DFT results

| Formula | Space group | Functional | Result |
|---|---|---|---|
| HfCrMn | Pm | DFT-r2SCAN | magnetization 0.017 T; P(E<sub>F</sub>) 14 % |
| PaSe<sub>4</sub>Zr | C2/m | r²SCAN+rVV10 | magnetization 0.066 T; P(E<sub>F</sub>) 72 % |
| NaHg2UCl6 | Fm-3m | r²SCAN+U | magnetization 0.037 T |
| ordered AgHg<sub>0.5</sub>Cd<sub>0.5</sub>F<sub>4</sub> | F222 | DFT-r2SCAN | magnetization 0.14 T |
| ClI<sub>3</sub>U | C2/m | r²SCAN+rVV10 | magnetization 0.12 T |
| IOPa | C2/m | r²SCAN+rVV10 | magnetization 0.16 T; P(E<sub>F</sub>) 100 % |
| F<sub>6</sub>NaNp | Fm-3m | r²SCAN+U | magnetization 0.14 T |
| Ir<sub>3</sub>O<sub>12</sub>Sr<sub>4</sub>Zn | P-1 | DFT-r2SCAN | magnetization 0.24 T; P(E<sub>F</sub>) -96 % |